Calculations on a substitutional silicon impurity at the zinc site (Si_Zn) in cubic ZnSe with DD-RSH-CAM yield an ε(2+/0) − E_v of 2.17 eV and an E_c − ε(2+/0) of 0.91 eV. With HSE06 on r2SCAN geometries, we obtain for an extra sodium atom in CH2-bridged organosilicate glass (SiCOH) with a CH2 bridge fraction of 0.25 (lowest-energy site per supercell, averaged over supercells) (remark: not checked against measurements; the glass is a bond-switching model; charge or spin leaves the guest in some cells; an electronic state is unsure) an ε(1+/0) − E_v of 5.47 eV.